Computed values

| crystal | space group | case | functional | cubic forces at classical thermal displacements percent of harmonic | four phonon percent of heat carrying phonons scattering | tunnelling percent of conductivity |
|---|---|---|---|---|---|---|
| X1-erbium monosilicate | - | 600 K | r²SCAN | 19 | 19 | 38 |
| Zn3BeTe4 | P-43m | at 300 K | r2SCAN+rVV10 | 20 | 16 | 1 |